Calculated properties

[rev-vdW-DF2] TaMoSSe3 [P3m1], As_S, 1 in 4: unit-cell edge length a = 3.361 Å, lattice constant c = 12.65 Å, average distance from the dopant site to its 3 nearest neighbors = 2.557 Å, atomic volume change ΔΩ/Ω_0 = 0.096 %
[PBE+D3(BJ)] LiInO2 [P4/nmm], Mg_Li, under +1.5% of biaxial strain in the (001) plane (on the ordered crystal's own axes), 25% Mg: unit-cell edge length a = 3.374 Å, lattice constant c = 8.450 Å, average distance from the dopant site to its 4 nearest neighbors = 1.921 Å, atomic volume change ΔΩ/Ω_0 = 1.998 %
[DFT (PBE)] YRe2SiC [Cmcm]: unit-cell edge length a = 3.952 Å, b-axis length = 10.93 Å, lattice constant c = 7.277 Å, theoretical density = 10.60 g/cm³, mean NN distance = 2.211 Å, Y–neighbour distance averaged over the 4 closest atoms = 2.726 Å
[PBE+D3(BJ)] InGa2Se3 [P3m1], I_Se (site 4 of 6), 1 in 18: unit-cell edge length a = 3.891 Å, lattice constant c = 24.17 Å, average distance from the dopant site to its 3 nearest neighbors = 2.833 Å, atomic volume change ΔΩ/Ω_0 = 1.818 %
[DFT (PBE)] ordered InP0.5As0.5 [R3m]: unit-cell edge length a = 4.294 Å, lattice constant c = 21.05 Å, theoretical density = 4.972 g/cm³, mean NN distance = 2.608 Å, minimum distance between any two atoms = 2.584 Å
[DFT (PBEsol)] Na4SnO3 [Cc]: unit-cell edge length a = 5.807 Å, b-axis length = 16.63 Å, lattice constant c = 5.875 Å, theoretical density = 3.223 g/cm³, mean NN distance = 2.173 Å, conventional unit cell angle β = 110.0 deg
[DFT (PBE)] SnGe5Si2 [P3m1], Ga substituting for Sn, 1 in 4: unit-cell edge length a = 4.066 Å, lattice constant c = 13.43 Å, average distance from the dopant site to its 4 nearest neighbors = 2.451 Å, atomic volume change ΔΩ/Ω_0 = -1.618 %
[DFT (PBE)] Ga2AlNAs2 [Imm2], Te_As (next to 4 Ga), 1 in 10: unit-cell edge length a = 3.737 Å, b-axis length = 3.882 Å, lattice constant c = 15.83 Å, average distance from the dopant site to its 4 nearest neighbors = 2.655 Å, atomic volume change ΔΩ/Ω_0 = 2.292 %
[DFT (PBEsol)] ordered Hf0.5Ti0.5N [P4/mmm], Bi_Hf, 1 in 8: unit-cell edge length a = 3.128 Å, lattice constant c = 4.401 Å, average distance from the dopant site to its 6 nearest neighbors = 2.290 Å, atomic volume change ΔΩ/Ω_0 = 3.034 %
[PBE+D3(BJ)] TaTe2 [P6_3mc]: unit-cell edge length a = 3.639 Å, lattice constant c = 26.52 Å, theoretical density = 9.526 g/cm³, mean NN distance = 2.785 Å, mean layer spacing = 6.631 Å; vs expt.: TaTe2 (phase not stated): density = 9.4 g/cm³ (monoclinic)
[DFT (r2SCAN)] B2 NiAl [Pm-3m]: unit-cell edge length a = 2.863 Å; vs expt.: a = 2.887 Å (B2 (CsCl type), stoichiometric)
[DFT (PBEsol)] WReO6 [P4/mmm], vanadium substituting for tungsten, 1 in 4: unit-cell edge length a = 5.336 Å, lattice constant c = 3.765 Å, average distance from the dopant site to its 6 nearest neighbors = 1.881 Å, atomic volume change ΔΩ/Ω_0 = -1.319 %